Computed values

r2SCAN run on Ca2Ag4ZnGa3 (P-4m2) finished: DOS at EF = 0.49 per eV per atom
r2SCAN run on La3Au4Sn2 (C2/m) finished: DOS at EF = 0.27 per eV per atom
r2SCAN+rVV10 run on Cs6TaP4 (P63mc) finished: DOS at EF = 0.67 per eV per atom
r2SCAN run on half-Heusler MnAuSb finished: DOS at EF = 0.33 per eV per atom
r2SCAN run on Hf3Fe2 (P4/mmm) finished: DOS at EF = 0.58 per eV per atom
r2SCAN run on Sc2RuGeSi (C2/m) finished: DOS at EF = 0.52 per eV per atom
r2SCAN+rVV10 run on La4YSe7 (Cm) finished: DOS at EF = 0.15 per eV per atom
r2SCAN run on CoSn6Sb (C2/m) finished: DOS at EF = 0.36 per eV per atom
r2SCAN run on LaPtGeSi2 (I4mm) finished: DOS at EF = 0.24 per eV per atom
r2SCAN run on VCuAl2 (P4/mmm) finished: DOS at EF = 0.33 per eV per atom
r2SCAN run on HfNiPdZn (F-43m) finished: DOS at EF = 0.54 per eV per atom
r2SCAN run on SrAu6Bi2 (Immm) finished: DOS at EF = 0.37 per eV per atom